Computed values

Compound, Space group, Functional, Remark, ΔE_f [eV per atom], experiment
Zn₂BaCs₂Se₃S, No. 8, DFT (r2SCAN), -, -1.41, -
Sr2ZnTe2F2, P-4m2, SevenNet-0+D3(BJ) (machine-learned potential), -, -2.33, -
CaTlSeBr, R3m, DFT (r2SCAN), doubtful: it includes the strain energy of another functional's geometry, -1.67, -
Al₂Ga₂B₃P₇, No. 119, PET-OMAD-S (machine-learned potential), -, -0.26, -
SnRh₅, No. 155, hybrid DFT (HSE06), doubtful: it includes the strain energy of another functional's geometry, -0.16, -
Li2ZnGeSe4, I-42m, TM, doubtful: it includes the strain energy of another functional's geometry, -0.76, -
InCuTe₂, No. 160, PET-MAD-S 1.6 (machine-learned potential), -, -0.33, "InCuTe2 (I-42d): formation enthalpy -107.1 kJ/mol, or -0.2775 eV/atom"
Pb3SnO, Pm-3m, MACE-MPA-0 (machine-learned potential), -, -0.37, -
ordered Ga₀.₇₅Al₀.₂₅Sb₀.₅As₀.₅, No. 38, DFT (r2SCAN), -, -0.33, -
Mg₂AsI, No. 160, MACE-MPA-0 (machine-learned potential), -, -0.72, -
ScCu3, P63/mmc, DFT (r2SCAN), -, -0.17, -
CuZnGe, F-43m, SevenNet-l3i5 (machine-learned potential), -, 0.02, -
CdBe2STe2, C222, hybrid DFT (HSE06), -, -0.32, -
Hf₂CN, No. 141, DFT-PBEsol, -, -1.51, -
Hf3TaN4, P4/mmm, MACE-MPA-0 (machine-learned potential), -, -1.60, -
TiIr2Ga, Fm-3m, PET-OMat-S (machine-learned potential), -, -0.67, -